Computed values

With DD-PBE0 on HSE06 geometries, we obtain for N on Ge's site next to Si on Ge's site in diamond-cubic Ge in Fd-3m (at the measured lattice, charge 0, spin 1/2, about Cs symmetry, nucleus: Ge with 4 Ge at 2.44 to 2.45 Å, 2.44 Å from the atom with the most spin) (remark: the isotropic part lacks core polarization) a ⁷³Ge Fermi contact hyperfine interaction of -4.02 MHz and an anisotropic ⁷³Ge hyperfine coupling constant b (A∥ = a + 2b) of -1.61 MHz.